Simulation summary

crystal	space group	system	method	remark	result
Zn-doped Σ9 (114)[1-10] symmetric tilt grain boundary in fcc Rh	-	replacing Rh, 0.82 solute atoms per nm²	r2SCAN + Landauer transport	this method missed its lab check on pure metals' clean boundaries; may not be converged	specific resistance added to the clean boundary's 0.046 fΩ m²; specific resistance 0.455 fΩ m²; mean electron reflection probability 51.9 %; Landauer conductance per area 1.141 ×10¹⁵ S/m²
thermal ALD of TiSi2 on Si-terminated C49-TiSi2(021) (axes a < c < b) from TiBr4, then Si2Cl6, then H2	-	doses: 10 Pa for 2 s then 100 Pa for 10 s then 100 Pa for 10 s, with 5 s purges	a mean-field microkinetic model on rev-vdW-DF2 (worse than guessing on published processes)	this model missed its lab check; no growth of TiSi2; that may be false, as this functional puts deposition too far uphill	net Si growth per cycle (100 °C) 0.00 atoms/nm²; net Ti growth per cycle (100 °C) 0.00 atoms/nm²; net Si growth per cycle (200 °C) 0.00 atoms/nm²; net Ti growth per cycle (200 °C) 0.00 atoms/nm²; net Si growth per cycle (300 °C) 0.00 atoms/nm²; net Ti growth per cycle (300 °C) 0.0060 atoms/nm²
hydroxyl-covered monoclinic HfO$_{2}$(-111) with OH densities of 2.3 nm⁻² (terminal) and 2.3 nm⁻² (bridging)	-	surface Hf atom (bonded to 6 O, and to O of the adsorbate; 1.6 Å below the adsorbate-free surface's top heavy atom; one of 2 alike) beside the adsorbed product of the step O-H* + VO(OiPr)3 → O-VO(OiPr)2* + iPrOH, areal coverage of 0.76 per square nanometer	r2SCAN on r2SCAN+rVV10 geometries	the product may have lower forms	Bader charge of Hf (ground state) 2.68 e; Bader charge of Hf (with the core hole, counting its charge) 2.83 e
uncovered hexagonal La$_{2}$O$_{3}$(0001)	-	band of the C-H stretch of CH3 bonded to N (the highest in wavenumber of 3 such; one mode per cell) at the reacting site after the step SiMe3(NMe2) → SiMe3* + NMe2*, in-plane cell area of 1.2 nm²	rev-vdW-DF2	such values missed their lab check in r2SCAN+rVV10; the product may have lower forms	harmonic wavenumber 2904 cm-1
amorphous indium-gallium oxide (1:1 In:Ga)	-	In atom (bonded to 6 O at 2.03 to 2.30 Å), pristine structure from quench run 6	r2SCAN with semicore states	such values missed their lab check, which had only other elements; a learned potential made the glass	quadrupole coupling C_Q of ¹¹⁵In -260 MHz
AlH(CH$_{3}$)$_{2}$* dissociation to Al(CH$_{3}$)$_{2}$* + H* on the (110) face of Al-terminated Al$_{3}$Ta carrying 8.6 CH$_{3}$O per nm²	-	in-plane cell area 1.4 nm²	harmonic transition-state theory on optB88-vdW//rev-vdW-DF2	the same calculation in rev-vdW-DF2 missed its lab check on clean surfaces' barriers; the layer has a lower arrangement that the search missed; the surface itself rearranges; the layer rearranges into a higher form than its reference, and a lower one may exist; the barrier may be too low, as DFT didn't follow the whole path; any barrier to entering the layer is left out	log10 of the reaction probability per collision from the gas (300 °C, if the layer doesn't block it) -4.4
O_i close to the Si(001)–SiO$_{2}$ boundary	-	1.3 Å into the Si from interface 1, bonded to 2 Si at charge 0	TASK	one site in one model; shallow levels aren't counted; the defect moves or rebonds away from this site	stable charge across the gap of Si 0.00 e
WF$_{6}$ adsorbate on NH$_{2}$/NH-terminated β-Si$_{3}$N$_{4}$(10-10) (4.5 NH$_{2}$ nm⁻², 4.5 NH nm⁻²)	-	molecularly adsorbed at 0.76 per nm²	ωB97M-V//r2SCAN+rVV10	not checked against measurements; a bond of the surface opens	adsorption energy (negative if bound) -1.22 eV
SiO$_{2}$ on Si$_{0.5}$Ge$_{0.5}$(001) coherently strained to Si	-	Si dangling bond (backed by two Si and one Ge, a centre of the Pb family) near the interface, 0.9 Å into the Si0.5Ge0.5 from interface 1, total charge 0, reaction: Si• + HF → Si-F + H	HSE	one path at one site in one model; the released atom ends up bonded, not free; an end point may not be fully relaxed; more than one step, with one saddle converged; not checked against measurements	forward barrier 1.39 eV
single Al adatom on bare CoSi2(111), ending in a Si-Co-Si trilayer	-	prior to any reaction with the substrate	RPBE	the same calculation in r2SCAN+rVV10 missed its lab check	binding energy against the free atom (positive if bound) 3.81 eV
gas-phase dissociative ionization e⁻ + V(NtBu)F3 → V(NtBu)F2⁺ + F + 2 e⁻	-	-	ωB97M-V//ωB97X-D3(BJ)	not checked against measurements	thermochemical threshold energy at 0 K 13.67 eV
alpha-alumina	R-3c	Y-N pair ($\mathrm{Y_{Al}}$–$\mathrm{N_{O}}$), charge +1, atom: Y with 9 O at 2.08 to 3.07 Å and 1 N at 2.19 Å, part of the defect	PBEsol ΔSCF on r2SCAN geometries	such values missed their lab check, which had only other elements	core-level Y 3d binding-energy shift (relative to Y on Al's site at charge 0) 0.80 eV
parallel MgCl$_{2}$/HfS$_{2}$ bilayer (MgCl$_{2}$ on top) in AbC CaB stacking	-	bottom-up stacking notation, uppercase anions, strained into a commensurate 1×1 cell	HSE06-D3(BJ) on r2SCAN+rVV10 geometries	not checked against measurements	electrostatic potential step (vacuum above minus below) 65.3 mV
amorphous In-Ga oxide (In:Ga = 1:2)	-	Ga atom (bonded to 4 O; 2.48 Å from the defect) at interstitial H (charge -1; as a hydroxyl; nearest metals Ga at 2.5 Å, In at 2.6 Å, Ga at 2.8 Å, In at 2.9 Å and Ga at 2.9 Å)	r²SCAN	not checked against measurements; a learned potential made the glass; metals trap two of the electrons, and in HSE06 such forms are almost never as stable as charge +1; includes a lasting rearrangement of the glass; without the cell's charged background, about 0.2 eV higher per unit of positive charge; with the core hole its sign may differ	initial-state Ga 1s binding-energy shift (relative to its element's mean in the defect-free film) 0.00 eV; initial-state Ga 1s binding-energy shift (relative to the same atom without the defect) 0.10 eV
gallium interstitial close to the amorphous Al$_{2}$O$_{3}$/amorphous InGa$_{3}$Zn$_{2}$O$_{8}$ interface	-	1.3 Å into the amorphous InGa3Zn2O8 from interface 1, bonded to 4 O at charge +3, bonded to 1 Ga + 3 O at charge +1	HISS	one site in one model; includes a wider rearrangement of the stack; the defect moves or rebonds away from this site; not converged with the cell's size; an unsure charge correction; the same calculation in HSE06 missed its lab check	effective correlation energy U (charge +2) -2.39 eV
amorphous gallium-zinc oxide (2:1 Ga:Zn)	-	O atom (neighbours Ga at 1.87 Å (which has 4 O), Ga at 1.89 Å (4 O), Ga at 1.95 Å (5 O)), pristine, quenched model 4, 1 eV broadening, energies calibrated against the measured ZnO peak	r2SCAN with half a core hole	such values missed their lab check; a learned potential made the glass	onset of the O K-edge absorption (where the cross-section reaches 0.25 Mb) 532.92 eV; centroid of the O K-edge absorption (over 528 to 548 eV) 539.08 eV; peak energy of the O K-edge absorption (1st of 2 peaks) 535.3 eV; peak energy of the O K-edge absorption (2nd of 2 peaks) 538.1 eV
zinc-blende indium phosphide	-	H-B pair ($\mathrm{H_{i}}$–$\mathrm{B_{In}}$), charge 0, spin 1/2, about C3v symmetry, nucleus: P with 4 In at 2.55 to 2.56 Å, 4.02 Å from the atom with the most spin, mean of 3 alike	r2SCAN on HSE06 geometries	this charge is never the stable one; the isotropic part lacks core polarization	isotropic ³¹P hyperfine coupling a 40.2 MHz; axial ³¹P hyperfine coupling b (A∥ = a + 2b) 8.03 MHz
amorphous indium-gallium oxide (3:1 In:Ga)	-	O atom (bonded to 3 In; 1.54 Å from the defect) at interstitial H (charge -1; as a hydroxyl; nearest metals Ga at 2.3 Å, In at 2.7 Å, In at 2.8 Å, In at 2.9 Å and In at 3.1 Å)	r²SCAN	not checked against measurements; a learned potential made the glass; metals trap two of the electrons, and in HSE06 such forms are almost never as stable as charge +1; includes a lasting rearrangement of the glass; without the cell's charged background, about 0.2 eV higher per unit of positive charge; with the core hole its sign may differ	initial-state O 1s binding-energy shift (relative to its element's mean in the defect-free film) -0.06 eV; initial-state O 1s binding-energy shift (relative to the same atom without the defect) 0.12 eV
Si-H cleavage by HF$_{2}$⁻(aq) in SiH(SiH$_{3}$)$_{2}$-H (cluster model for Si)	-	1 additional explicit water molecule(s), etchant 1 mol/L, associative pathway	LC-ωPBE-D3(BJ)/SMD//B3LYP-D4	this method missed its lab check; rough, as its top isn't a saddle; with so few waters the barrier may be far off	Gibbs energy barrier at 25 °C (largest rise from the reactants or any minimum reached first) 86.8 kJ/mol; log10 of the Eyring rate per bond in s⁻¹ (25 °C, 1 mol/L of etchant) -2.4
non-crystalline In–Ga–Zn oxide with [In]:[Ga]:[Zn] = 1:4:1	-	metal atom (of those within 4 Å) whose 1s level changes most at an O vacancy (charge +2)	LAK on r2SCAN geometries	such values missed their lab check; a learned potential made the glass; most sites include a lasting rearrangement of the glass	size of the quadrupole coupling C_Q of ⁶⁷Zn (mean over 8 sites where that is Zn) 35.0 MHz; size of the quadrupole coupling C_Q of ⁶⁷Zn (lowest of 8 sites where that is Zn) 11.2 MHz; size of the quadrupole coupling C_Q of ⁶⁷Zn (highest of 8 sites where that is Zn) 51.5 MHz; scatter (1σ) of the size of the quadrupole coupling C_Q of ⁶⁷Zn (over 8 sites where that is Zn) 14.6 MHz; size of the quadrupole coupling C_Q of ⁷¹Ga (mean over 21 sites where that is Ga) 24.8 MHz; size of the quadrupole coupling C_Q of ⁷¹Ga (lowest of 21 sites where that is Ga) 5.3 MHz
2H-aluminum nitride	-	vacancy-Ga pair ($\mathrm{V_{N}}$–$\mathrm{Ga_{Al}}$), μ$_{tot}$(q = +2) = 1 μB, μ$_{tot}$(q = +1) = 0 μB	r²SCAN	such values missed their lab check	emission width at 0 K (electron capture at charge +2) 0.52 eV
nitrogen interstitial close to the amorphous SiO$_{2}$/amorphous InGaZnO$_{4}$ interface	-	1.8 Å into the amorphous InGaZnO4 from interface 2, bonded to 1 Ga + 2 O at charge +3, bonded to 1 In + 1 O + 1 Si + 1 Zn at charge -1	r²SCAN	one site in one model; includes a wider rearrangement of the stack; its depth differs with its charge; the same calculation in HSE06 missed its lab check	effective correlation energy U (charge 0) 1.20 eV
non-crystalline In–Ga–Zn oxide with [In]:[Ga]:[Zn] = 2:1:3	-	Zn atom (bonded to 4 O; 2.64 Å from the defect) at interstitial H (charge -1; as a hydroxyl; nearest metals Zn at 2.5 Å, In at 2.5 Å, Zn at 2.5 Å, Zn at 2.6 Å and In at 2.7 Å)	r²SCAN	such values missed their lab check; a learned potential made the glass; it may ionize in a larger cell; metals trap two of the electrons, and in HSE06 such forms are almost never as stable as charge +1	quadrupole coupling C_Q of ⁶⁷Zn 18.3 MHz; field-gradient asymmetry η 0.51
amorphous In-Zn oxide (In:Zn = 1:2)	-	O atom (neighbours Zn at 1.94 Å (which has 4 O), In at 2.06 Å (5 O), In at 2.10 Å (6 O)), defect-free, quenched sample 2, 1 eV broadening, energy scale calibrated to ZnO's measured peak	LAK with a full core hole on r2SCAN geometries	such values missed their lab check; a learned potential made the glass	onset of the O K-edge absorption (where the cross-section reaches 0.25 Mb) 531.51 eV; centroid of the O K-edge absorption (over 528 to 548 eV) 538.22 eV; peak energy of the O K-edge absorption (1st of 2 peaks) 533.1 eV; peak energy of the O K-edge absorption (2nd of 2 peaks) 537.0 eV
α-cristobalite SiO2(101) with 4.9 single silanols per nm²	-	Si atom (in a molecule with no bond to the surface; bonded to 3 O and C) of intact adsorbed Si(nPr)(OMe)3, coverage 0.61 per nm²	HSE06 ΔSCF on r2SCAN+rVV10 geometries	its lab check passed, but had no case like this	core-level Si 2p3/2 binding energy (from the vacuum level of the adsorbate-free surface, calibrated to one measured line) 108.13 eV; core-level Si 2p3/2 binding-energy shift (relative to the substrate's own line) -0.56 eV
the aqueous cleavage of the Si-O bond of SiF3-OSiH3 (a cluster model of SiO2) by acetic acid	-	3 further explicit waters, etchant at 1 mol/L, associative path	PBE0-D3(BJ)/SMD//B3LYP-D4	this method missed its lab check	Gibbs energy of the third intermediate relative to the separated reactants (adduct, 25 °C) 39.5 kJ/mol; Gibbs energy of the fourth transition state relative to the separated reactants (Si-O breaks, 25 °C) 57.9 kJ/mol; Gibbs energy of the product complex relative to the separated reactants (25 °C) 33.7 kJ/mol
gaseous SbCl3(PMe3)⁻	-	doublet, anion of: trichloro(trimethylphosphine)antimony	ωB97X-D3(BJ)	-	largest Cl-Sb-P angle 84 degrees
alpha-tin monoxide	-	H-H pair ($\mathrm{H_{i}}$–$\mathrm{H_{i}}$), charge +2, C1 symmetry, local vibrational mode: the highest of 6, mainly a stretch of O-H	r²SCAN	the structure may be metastable in r2SCAN	harmonic wavenumber 3384 cm-1; harmonic wavenumber (D in place of H at both of the defect's H) 2465 cm-1; harmonic wavenumber (¹⁸O in place of ¹⁶O at an O 0.98 Å from the defect's H) 3373 cm-1
Ge(111), with one H on each top Ge atom	-	etch step Cl2(g) → Cl (on a further Ge) + Cl (on a further Ge), with the surface's Ge-Ge and Ge-Ge parted, and Ge-H formed (the first reaction of Cl2 near the Ge-Ge back bond of (*Ge)GeCl3; once the site has reacted with 2 HCl), 1.25 nm² cell	r2SCAN+rVV10	-	Cl-Cl distance at the transition state (a bond that the reaction breaks) 2.62 Å
non-crystalline In–Ga–Zn oxide with [In]:[Ga]:[Zn] = 3:2:1	-	O atom (neighbours In at 2.23 Å (which has 5 O), In at 2.24 Å (6 O), In at 2.28 Å (6 O), In at 2.33 Å (5 O)), pristine, quenched model 1, 1 eV broadening, energies calibrated against the measured ZnO peak	r2SCAN with half a core hole	such values missed their lab check; a learned potential made the glass	onset of the O K-edge absorption (where the cross-section reaches 0.25 Mb) 530.78 eV; centroid of the O K-edge absorption (over 528 to 548 eV) 537.84 eV; peak energy of the O K-edge absorption (1st of 3 peaks) 532.8 eV; peak energy of the O K-edge absorption (2nd of 3 peaks) 537.5 eV; peak energy of the O K-edge absorption (3rd of 3 peaks) 544.0 eV
bilayer of MoSiGeN4 (N-Si-N-Mo-N-Ge-N from the bottom) sliding from AbBcBbA BaAcAaB to AbBcBbA CbBaBbC stacking	-	bottom-up stacking notation, uppercase anions	LDA	not checked against measurements	lattice constant (fixed at the lone layer's) 2.927 Å; change in the electrostatic potential step (vacuum above minus below) 111.8 mV; switchable 2D polarization (half the magnitude of the change in the vertical dipole per area) 0.495 pC/m; sliding barrier (out of AbBcBbA BaAcAaB stacking) 44.04 meV per unit cell; sliding barrier per area (out of AbBcBbA BaAcAaB stacking) 5.934 meV/Å²; sliding barrier (out of AbBcBbA CbBaBbC stacking) 0.32 meV per unit cell
anatase titanium dioxide	-	N atom occupying an O lattice site, total magnetization (μB): 2 for q = +3, 1 for q = +2, metastable minimum for q = +3	HSE06 + one-dimensional multiphonon theory	one charge is never the lowest (negative U); one vibration describes it poorly; the host also self-traps holes; such values missed their lab check badly, and real capture can be far faster	direct multiphonon capture cross-section at 300 K (hole capture at charge +2) 3.2e-17 cm²; direct multiphonon capture cross-section at 150 K (hole capture at charge +2) 1.2e-17 cm²; direct multiphonon capture cross-section at 450 K (hole capture at charge +2) 4.7e-17 cm²; direct multiphonon capture coefficient at 300 K (hole capture at charge +2) 3.1e-10 cm³/s; activation energy of the capture cross-section near 300 K (hole capture at charge +2) 0.03 eV